Compound  Symmetry  System  Method  Remark  Surface energy [J/m²]
monoclinic Ag₂GeMgS₄(0 1 1)  Pc  -  r²SCAN  -  0.35
KAg3S2  Fd-3m  (221) surface  r2SCAN+rVV10  perhaps lowered by a distortion  0.52
Sc3IrC4  C2/m  (010) surface  r²SCAN  -  1.99
monoclinic Cu₂GeHgS₃Te(1 1 2̄)  Cm  -  r²SCAN  -  0.39
Sc4GaS3  R-3m  (01-18) surface  r²SCAN  -  0.77
monoclinic LiP (lithium monophosphide)  P2₁/c  (0 0 1)-oriented surface  r²SCAN  -  0.36
tetragonal GaRhSc₂(1 1 0)  P4/mmm  -  r²SCAN  -  1.42
cubic Cd₆O₈Sn(1 0 0)  Fm3̄m  -  r²SCAN  -  0.81
monoclinic AsCd₂Ge₂P₃(2 0 1)  C2  -  r²SCAN  -  0.70
tetragonal Cr₈V(2 1 1)  I4/mmm  -  r²SCAN  -  2.91
orthorhombic N₄Tb₃Th(2 0 1)  Cmmm  -  r²SCAN  -  1.08
hexagonal SiP₂O₇ (silicon diphosphate)  P6₃/m  (112̄0)-oriented surface  r²SCAN  -  1.00
orthorhombic Cu₄Pr₃Si₄(1 1 2)  Immm  -  r²SCAN  -  1.36
rhombohedral B₂Na₂O₆Sn(0001)  R3̄  -  r²SCAN  -  0.40
monoclinic Ge₄Mo₃Y₂(1 1 1̄)  P2₁/c  -  r²SCAN  -  1.66
monoclinic BiS₆Sb₃(1 0 2̄)  P2₁/m  -  r2SCAN+rVV10  -  0.30
monoclinic Bi₂SbSe₄(2 0 1)  C2/m  -  r2SCAN+rVV10  perhaps lowered by a distortion  0.21
Ca2P2Se6  P21/c  (011) surface  r²SCAN  -  0.23
ZrTa2C2  R-3m  (01-15) surface  r²SCAN  -  2.23
hexagonal Ca₂Rh₁₂Sb₇(112̄1)  P6̄  -  r²SCAN  -  1.34
LaMn2Ge2  I4/mmm  (112) surface  r²SCAN  -  1.24
Bi3SbS6  P21/m  (30-1) surface  r2SCAN+rVV10  -  0.38
Hg3ZnSe4  I-42m  (102) surface  r2SCAN+rVV10  -  0.36
orthorhombic O₂Pb₃Se(1 1 0)  Cmcm  -  r2SCAN+rVV10  -  0.23
monoclinic HfNZr₄(2 0 1̄)  C2/c  -  r²SCAN  -  2.00
orthorhombic S₂Sc₃Se(1 0 3)  Immm  -  PBEsol  -  0.55
orthorhombic CaNbO₃(0 1 2)  -  -  PBEsol  perhaps lowered by a distortion  1.27
defect chalcopyrite Al₂HgTe₄(1 0 2)  -  -  r²SCAN  -  0.39
Rh2ZrSi  Cmcm  (130) surface  r²SCAN  -  1.95
Ca3RhGa3  C2/m  (20-1) surface  r²SCAN  -  0.57
rhombohedral Ga₃NO₃(101̄0)  R3̄m  -  r²SCAN  -  1.56
rhombohedral molybdenum diboride(101̄7)  -  -  r²SCAN  -  2.89